Simulation summary

RuPS [P2₁/c] | HSE06 | computed Eg^dir: 1.84 eV | computed energy gap including spin-orbit interaction: 1.25 eV
Rb₃V₅O₁₄ [P31m] | HSE06 | computed Eg^dir: 3.57 eV | computed energy gap including spin-orbit interaction: 3.48 eV